Simulation summary

We ran MACE-MPA-0 (machine-learned potential) on the (101) surface plane of TiVGe (space group P4/nmm) (9.5 Å film) and found that its γ_surf is 2.4 J/m^2.
When the (10-10) surface plane of Ti2Rh3Cu (space group P-3m1) (3.7 Å film) is calculated with DFT (PBEsol), the γ_surf is 2.5 J/m^2.
We ran HSE12s on the (100) surface plane of LaRh2Si2N (space group I4/mmm) (8.0 Å film) (remark: doubtful: it includes the strain energy of another functional's geometry) and found that its γ_surf is 1.9 J/m^2.
We ran DFT (PBEsol) on the (110) surface plane of Sr3Ca4Zn (space group P4/mmm) (13.7 Å film) and found that its γ_surf is 0.5 J/m^2.
When the (110) surface plane of FeCoAl2 (space group Fm-3m) (6.0 Å film) is calculated with HISS (remark: doubtful: it includes the strain energy of another functional's geometry), the γ_surf is 0.9 J/m^2.
We ran PET-MAD-S 1.6 (machine-learned potential) on the (111) surface plane of WMo (space group Fd-3m) (14.5 Å film) and found that its γ_surf is 3.7 J/m^2.
When the (110) surface plane of Heusler ScPt2In (9.2 Å film) is calculated with vdW-DF3-opt1 (remark: doubtful: it includes the strain energy of another functional's geometry), the γ_surf is 1.3 J/m^2.
We ran HSE06 hybrid DFT on the (110) surface plane of Sc2Zr2O7 (space group C2/m) (10.6 Å film) (remark: doubtful: the reference from which the result counts may be unsound) and found that its γ_surf is 0.8 J/m^2.
We ran r2SCAN meta-GGA on the (001) surface plane of BeTlBr3 (space group C2/m) (5.4 Å film) and found that its γ_surf is 0.0 J/m^2.
When the (010) surface plane of cesium tribromide (space group Pnma) (9.8 Å film) is calculated with HSE06 hybrid DFT, the γ_surf is 0.1 J/m^2.
We ran DFT (PBEsol) on the (100) surface plane of SmSF (space group P4/nmm) (7.7 Å film) and found that its γ_surf is 0.7 J/m^2.
We ran r2SCAN meta-GGA on the (010) surface plane of TaWSi (space group Ima2) (12.0 Å film) and found that its γ_surf is 3.2 J/m^2.
We ran r2SCAN meta-GGA on the (110) surface plane of AuCuIn (space group I4mm) (9.6 Å film) and found that its γ_surf is 0.5 J/m^2.
We ran r2SCAN meta-GGA on the (100) surface plane of FeCo2Pt (space group I-4m2) (7.2 Å film) and found that its γ_surf is 2.3 J/m^2.
We ran PET-OMAD-S (machine-learned potential) on the (110) surface plane of CaMgAgGa (space group F-43m) (9.8 Å film) and found that its γ_surf is 0.6 J/m^2.
We ran TM on the (110) surface plane of nickel monoboride (space group I41/amd) (6.2 Å film) (remark: doubtful: it includes the strain energy of another functional's geometry) and found that its γ_surf is 2.1 J/m^2.